First-principles data

According to binary-encounter-Bethe (BEB) theory on Hartree-Fock orbitals with an ωB97M-V threshold, gaseous Zr(OMe)4(OMe2) (name: (dimethyl ether)tetramethoxozirconium) (remark: not checked against measurements) has a total electron-impact ionization cross section at 70 eV of 28.3 Å², a total electron-impact ionization cross section at 100 eV of 28.4 Å², a total electron-impact ionization cross section at 200 eV of 23.5 Å², a total electron-impact ionization cross section at 500 eV of 14.3 Å² and a total electron-impact ionization cross section at 1000 eV of 8.75 Å².
According to binary-encounter-Bethe (BEB) theory on G0W0 levels//ωB97X-D3(BJ), gaseous HfCl4(PMe3) (name: tetrachloro(trimethylphosphine)hafnium) (remark: not checked against measurements) has a total electron-impact ionization cross section at 70 eV of 31.0 Å², a total electron-impact ionization cross section at 100 eV of 29.6 Å², a total electron-impact ionization cross section at 200 eV of 22.8 Å², a total electron-impact ionization cross section at 500 eV of 13.1 Å² and a total electron-impact ionization cross section at 1000 eV of 7.83 Å².
At the binary-encounter-Bethe (BEB) theory on G0W0 levels//ωB97X-D3(BJ) level, gaseous CClI3 (name: chlorotriiodomethane) (remark: not checked against measurements) shows a total electron-impact ionization cross section at 70 eV of 21.5 Å², a total electron-impact ionization cross section at 100 eV of 19.8 Å², a total electron-impact ionization cross section at 200 eV of 14.5 Å², a total electron-impact ionization cross section at 500 eV of 7.98 Å² and a total electron-impact ionization cross section at 1000 eV of 4.71 Å².
According to binary-encounter-Bethe (BEB) theory on G0W0 levels//ωB97X-D3(BJ), gaseous TeMe(NCO) (name: (isocyanato)(methyl)tellurium) (remark: not checked against measurements) has a total electron-impact ionization cross section at 70 eV of 12.9 Å², a total electron-impact ionization cross section at 100 eV of 12.5 Å², a total electron-impact ionization cross section at 200 eV of 9.84 Å², a total electron-impact ionization cross section at 500 eV of 5.76 Å² and a total electron-impact ionization cross section at 1000 eV of 3.49 Å².
According to binary-encounter-Bethe (BEB) theory on G0W0 levels//ωB97X-D3(BJ), gaseous GeH2(NMe2)2 (name: bis(dimethylamino)germane) (remark: not checked against measurements) has a total electron-impact ionization cross section at 70 eV of 21.6 Å², a total electron-impact ionization cross section at 100 eV of 20.9 Å², a total electron-impact ionization cross section at 200 eV of 16.3 Å², a total electron-impact ionization cross section at 500 eV of 9.45 Å² and a total electron-impact ionization cross section at 1000 eV of 5.69 Å².
According to binary-encounter-Bethe (BEB) theory on G0W0 levels//ωB97X-D3(BJ), gaseous Pt(OAc) (name: (acetato)platinum) (remark: not checked against measurements) has a total electron-impact ionization cross section at 70 eV of 16.1 Å², a total electron-impact ionization cross section at 100 eV of 15.9 Å², a total electron-impact ionization cross section at 200 eV of 13.0 Å², a total electron-impact ionization cross section at 500 eV of 7.87 Å² and a total electron-impact ionization cross section at 1000 eV of 4.83 Å².
At the binary-encounter-Bethe (BEB) theory on G0W0 levels//ωB97X-D3(BJ) level, gaseous P(OMe) (name: methoxophosphorus) (remark: not checked against measurements) shows a total electron-impact ionization cross section at 70 eV of 8.32 Å², a total electron-impact ionization cross section at 100 eV of 8.05 Å², a total electron-impact ionization cross section at 200 eV of 6.35 Å², a total electron-impact ionization cross section at 500 eV of 3.71 Å² and a total electron-impact ionization cross section at 1000 eV of 2.25 Å².
At the binary-encounter-Bethe (BEB) theory on G0W0 levels//ωB97X-D3(BJ) level, gaseous WO2 (name: tungsten dioxide) (remark: not checked against measurements; spin-contaminated) shows a total electron-impact ionization cross section at 70 eV of 8.17 Å², a total electron-impact ionization cross section at 100 eV of 8.12 Å², a total electron-impact ionization cross section at 200 eV of 6.73 Å², a total electron-impact ionization cross section at 500 eV of 4.12 Å² and a total electron-impact ionization cross section at 1000 eV of 2.54 Å².
At the binary-encounter-Bethe (BEB) theory on G0W0 levels//ωB97X-D3(BJ) level, gaseous ZrPhCl3 (name: trichloro(phenyl)zirconium) (remark: not checked against measurements) shows a total electron-impact ionization cross section at 70 eV of 28.3 Å², a total electron-impact ionization cross section at 100 eV of 27.2 Å², a total electron-impact ionization cross section at 200 eV of 21.2 Å², a total electron-impact ionization cross section at 500 eV of 12.3 Å² and a total electron-impact ionization cross section at 1000 eV of 7.38 Å².
At the binary-encounter-Bethe (BEB) theory on G0W0 levels//ωB97X-D3(BJ) level, gaseous AuMe(PH3) (name: methyl(phosphine)gold) (remark: not checked against measurements) shows a total electron-impact ionization cross section at 70 eV of 15.7 Å², a total electron-impact ionization cross section at 100 eV of 15.1 Å², a total electron-impact ionization cross section at 200 eV of 11.8 Å², a total electron-impact ionization cross section at 500 eV of 6.92 Å² and a total electron-impact ionization cross section at 1000 eV of 4.18 Å².